SiO2 (amorphous, 4.1 surface OH per nm²), C atom (in a molecule with no bond to the surface; bonded to 3 H and Si; one of 3 alike) of intact adsorbed SiMe3(OEt), coverage 0.69 × 10¹⁴ cm⁻² / r2SCAN ΔSCF on r2SCAN+rVV10 geometries (remark: not checked against measurements; one small patch, and a learned potential made the glass; the surface is metastable, as it has a lower form) / core-level C 1s binding-energy shift (relative to C bonded to 3 H and Si in gaseous SiMe3(OEt)): -0.30 eV
hexagonal La2O3 in P-3m1, N on O's site next to Sr on La's site, charge +3, spin 1/2, on the O site with 4 La at a mean 2.39 Å, about C1 symmetry, nucleus: La with 6 O at 2.36 to 2.60 Å and 1 N at 2.68 Å, 2.68 Å from the atom with the most spin, mean of 2 alike / PBEsol on HSE06 geometries / ∫(ρ↑ − ρ↓) dV over the atom's Voronoi cell: 0.005 electrons
(100)-oriented silicon with 10.2 × 10¹⁴ chlorine atoms/cm² added to its bare p(2×2) asymmetric-dimer surface, one impact of a neutral 25 eV H atom, normal incidence at 0 K, aimed 0.1 Å off the highest Si, the path missing an Cl 1.0 Å above the top by 1.85 Å and a top-level Si by 0.10 Å, z measured downward from the host's highest atom, negative above it / r2SCAN molecular dynamics (remark: the pseudopotentials make the closest collision's repulsion too low; one trajectory, not a mean) / distance from the impinging particle to its closest neighbor after 5.5 fs of simulation time: 1.10 angstrom / distance from the impinging particle to its closest neighbor after 6.6 fs of simulation time: 1.78 angstrom / distance from the impinging particle to its closest neighbor after 7.5 fs of simulation time: 2.07 angstrom / distance from the impinging particle to its closest neighbor after 8.5 fs of simulation time: 2.48 angstrom / distance from the impinging particle to its closest neighbor after 9.5 fs of simulation time: 2.96 angstrom
intermediate formed when HfCl4 undergoes gas-phase ligand exchange with BBr3 to yield HfBrCl3 and BBr2Cl, on the singlet surface, new bonds made with the old ones still present / r2SCAN-D4//ωB97X-D3(BJ) (remark: not checked against measurements) / relative enthalpy ΔH at 298 K (isolated reactants taken as zero): -10.1 kJ/mol
[Au(C2H4NO2)2]⁺ dissolved in water, square planar, singlet, ligand bound by 2 amine N and 2 carboxyl O; ligand, in any protonation state: glycinate / B3LYP-D4/C-PCM with 12 explicit outer waters / mean gold–carboxyl oxygen bond length: 1.996 angstrom / average Au–N(amine) bond length: 2.050 angstrom / number of solute–H···OH₂ hydrogen bonds to the outer waters: 4 / count of accepted hydrogen bonds from outer-sphere water: 3
amorphous In-Ga oxide (In:Ga = 2:1), O atom (bonded to 4 In; 3.70 Å from the defect) at interstitial H (charge +1; as a hydroxyl; nearest metals Ga at 2.2 Å, Ga at 2.5 Å, In at 2.7 Å, In at 2.8 Å and Ga at 2.8 Å) / r2SCAN meta-GGA (remark: such values missed their lab check; a learned potential made the glass) / ¹⁷O QCC (C_Q): 2.09 MHz / asymmetry parameter of the nuclear quadrupole interaction: 0.81
orthorhombic zirconium disilicide in #63, substrate-free layer, 0.73 nm thick, parallel to the (001) plane, 4-layer slab at 300 K, current in the [100] direction / r2SCAN meta-GGA (remark: not checked against measurements) / ballistic conductance divided by width (Gb/W): 3.54 G₀/nm / area-specific ballistic conductance G_bal/A: 0.374 ×10¹⁵ S/m² / ballistic conductance per unit area relative to bulk: 1.13 / conductivity ratio σ/σ_bulk assuming equal, constant relaxation times: 0.809
bare (110)-oriented tungsten surface, surface W atom (bonded to 10 W, and to 2 C of the adsorbate; 0.1 Å below the adsorbate-free surface's top heavy atom) beside intact adsorbed hexafluorobutadiene, coverage 0.88 × 10¹⁴ cm⁻² / r2SCAN on r2SCAN+rVV10 geometries (remark: at best metastable, as a reacted form is lower) / Bader atomic charge q(W) in the electronic ground state: 0.23 e / Bader charge of W with the core hole (hole charge included): -0.37 e
α-Al2O3 in R-3c, interstitial Fe, net spin 0 μB at charge +2 and 1 μB at charge +1, in a metastable form at charge +1 / DD-r2SCAN (remark: the spin is unsure; a lower electronic state was found) / charge-state transition level (2+/+) referenced to the VBM: 5.99 eV / charge-state transition level (2+/+) under the CBM: 4.16 eV
amorphous indium gallium zinc oxide with an atomic ratio of In:Ga:Zn = 3:2:1, O atom (bonded to 1 In, 1 Ga and 1 Zn; 2.96 Å from the defect) at an O vacancy (charge +2; the missing O was bonded to 3 In; nearest metals In at 2.0 Å, In at 2.3 Å, In at 2.4 Å, Ga at 3.1 Å and Ga at 3.4 Å) / HSE06 on r2SCAN geometries (remark: such values missed their lab check; a learned potential made the glass) / ¹⁷O QCC (C_Q): 5.47 MHz
wurtzite GaN in P63mc, Cd on Ga's site next to Fe on Ga's site, charge -1, spin 5/2, about Cs symmetry, nucleus: Ga with 4 N at 1.90 to 1.95 Å, 3.24 Å from the atom with the most spin, mean of 2 alike / DD-PBE0 on HSE06 geometries / nuclear quadrupole coupling constant (NQCC) of gallium-69: -11.6 MHz / ∫(ρ↑ − ρ↓) dV over the atom's Voronoi cell: 0.009 electrons
bare (-111)-oriented monoclinic HfO2 surface, ordered monolayer of the carboxylic acid C7HF5O2 (R-COOH → RCOO* + H*, R = pentafluorophenyl, H* on a surface anion) / optB88-vdW on rev-vdW-DF2 geometries (remark: not checked against measurements; a small difference, which magnifies errors) / differential reaction energy per molecule from 2.29 to 3.44 molecules/nm² (negative = favorable): -3.1 eV
Ta/Re(0001) (single adatom) / r2SCAN+rVV10 (remark: this method missed its lab check on metal adatoms) / adatom adsorption energy E_ads (gas-phase atom as zero, negative if bound): -7.287 eV
bare (111)-oriented platinum surface, ordered monolayer of the carboxylic acid C8H8O2 (R-COOH → RCOO* + ½ H2, R = benzyl) / r2SCAN+rVV10 on rev-vdW-DF2 geometries (remark: this kind of calculation missed its lab check) / grafting density giving the lowest per-molecule energy (of 3.75, 4.28 and 5): 3.75 molecules/nm²
gas-phase protolysis Ta((CH3)3CN)(N(CH3)2)3 + CH3OH → Ta((CH3)3CN)(N(CH3)2)2(CH3O) + HN(CH3)2 / ωB97X-D3(BJ) / S(TS) − S(separated reactants) at 298 K and 1 bar on the singlet spin surface: -179.3 J/(mol K) / zero-point vibrational energy contribution to the enthalpy of activation from separated reactants along the singlet path: -0.1 kJ/mol
4H-SiC in P63mc, P on C's site next to P on Si's site, 4H polytype, charge +1, spin 1/2, on the hexagonal site of C and the quasi-cubic site of Si, about Cs symmetry, nucleus: P with 3 Si at 2.15 to 2.17 Å and 1 P at 2.20 Å, part of the defect, 2.2 Å from the atom with the most spin / HSE06 hybrid DFT (remark: this charge is never the stable one; the isotropic part lacks core polarization) / isotropic component of the phosphorus-31 hyperfine tensor: 370 MHz / b(³¹P) (A∥ = a + 2b): 21.2 MHz
gaseous AsH2(OtBu), name: (tert-butoxy)arsine / G0W0@ωB97X-D3(BJ)//ωB97X-D3(BJ) (remark: not checked against measurements) / vertical ionization energy from occupied level 14 (counted from the HOMO, degenerate levels as one): 20.5 eV / vertical ionization energy from occupied level 15 (counted from the HOMO, degenerate levels as one): 22.5 eV / vertical ionization energy from occupied level 16 (counted from the HOMO, degenerate levels as one): 25.1 eV / vertical ionization energy from occupied level 17 (counted from the HOMO, degenerate levels as one): 30.6 eV
a-InGaZnO4 at a low density of 4.75 g/cm³, O atom (neighbours Ga at 1.91 Å (which has 4 O), Zn at 2.02 Å (4 O), In at 2.18 Å (4 O), In at 2.21 Å (5 O); 3.13 Å from the defect) at an O vacancy with one H 3.1 Å away (charge 0; as H on metal; the missing O was bonded to 1 In, 1 Ga and 1 Zn; the metals nearest to the vacant site are In at 1.7 Å, Zn at 2.2 Å, Zn at 3.2 Å, In at 3.4 Å and Ga at 3.4 Å) / LAK on r2SCAN geometries (remark: not checked against measurements; a learned potential made the glass; this form is never the stable one in HSE06) / one-third of the trace of the ¹⁷O hyperfine tensor: -65.3 MHz / ¹⁷O hyperfine tensor eigenvalue closest to zero: -54.5 MHz / intermediate-magnitude principal component of the oxygen-17 hyperfine interaction: -54.9 MHz / principal ¹⁷O HFCC (largest in magnitude): -86.6 MHz
heterobilayer of SnSSe over ZrS2, stacked AbC BaC, with atomic planes Se, Sn, S from the bottom up in the upper layer, sites labeled bottom to top, uppercase for anions and lowercase for cations, strained to the same lattice parameter / rev-vdW-DF2 (remark: not checked against measurements) / absolute VBM position (referenced to the vacuum above): -6.354 eV / E_CBM − E_vac (top side): -5.791 eV
WO2Cl2 on Si-terminated tetragonal WSi2(112) with 12.1 preadsorbed O atoms per nm², surface cell area 1.24 nm² / optB88-vdW//rev-vdW-DF2 (remark: the same calculation in rev-vdW-DF2 missed its lab check on clean surfaces; the surface itself rearranges; the layer rearranges into a higher form than its reference, and a lower one may exist; an adsorbed state may be short-lived; it may split as it lands; may include a further rebuilding of the surface) / adsorption energy ΔE_ads (exothermic negative): -1.24 eV / ΔE_ads relative to the clean surface (positive = weaker adsorption): 1.74 eV
Fd-3m diamond doped to a level of 5.5×10²¹/cm³ by replacing 3.12% of its C with B, neutral dopants in a periodic supercell, lattice constants fixed at the undoped r2SCAN values, -43m site symmetry / r2SCAN meta-GGA (remark: not checked against measurements) / average bond length around B: 1.583 angstrom / B displacement from the substitutional site: 0.00 angstrom / average nearest-neighbor distance of the replaced atom in the undoped crystal: 1.541 angstrom
H adsorbed on clean Rh(100), coverage 0.9 nm⁻², removal of one surface atom as Rh(g), 1.15 nm² surface cell / rev-vdW-DF2//r2SCAN+rVV10 (remark: not checked against measurements; an upper bound) / removal energy of the most easily removed site found, with surface species providing any ligands: 6.77 eV
amorphous SiBCN with 8 at.% H (Si28B24N54C8H10 model), reaction Si-N + HBr → Si-Br + H-N of one molecule with one Si-N bond, in the reaction product, at one Si–N bond (1.76 Å) selected for a low-lying transition state, attacked Si with 4 N neighbours, leaving N with 1 H and 2 Si neighbours at 123° and 123° to the bond / r2SCAN+rVV10 (remark: the glass is a bond-switching model; the molecule splits at another bond first; the attacked bond doesn't fully break) / internuclear distance r between the attacked silicon and the leaving nitrogen: 2.15 angstrom / Si–Br_mol distance at the attacked Si: 2.40 angstrom / d(Br_molecule–H_transferred): 2.78 angstrom / distance between the leaving-group nitrogen and the transferring hydrogen: 1.03 angstrom
perovskite-phase SrZrO3 with Sr and O vacancies (1 and 1, respectively, per 8 formula units), most stable configuration found, stress-free, Pm symmetry, pseudocubic setting (a ≤ b ≤ c) / r2SCAN+rVV10 (remark: not checked against measurements; includes local shifts around the defects) / average polar shift of Zr in the a direction: 0.019 angstrom / polar displacement parallel to b averaged over zirconium sites: 0.038 angstrom / c component of the average Zr polar displacement: 0.000 angstrom / ionic contribution to the polarization based on formal charges: 6.5 μC/cm²